crystal  symmetry  theory  remark  mixing enthalpy with respect to Fm-3m CoSi2 and Fm-3m PtSi2 [meV/atom]
CoPtSi4  P4/mmm, #123  r²SCAN-L  doubtful: the cell and its end members may not have kept one structure  -16.49